Computed values

[r²SCAN+U] AgCr3O8 (C2/m): distance to the convex hull = 0.0 meV per atom, ρ = 4.07 g cm⁻³
[r²SCAN+rVV10] orthorhombic InTe3Y (Ama2): distance to the convex hull = 41 meV per atom, crystal binding energy relative to isolated atoms = 3.91 eV/atom, ρ = 5.16 g cm⁻³, E_form (SOC) = -1.005 eV/atom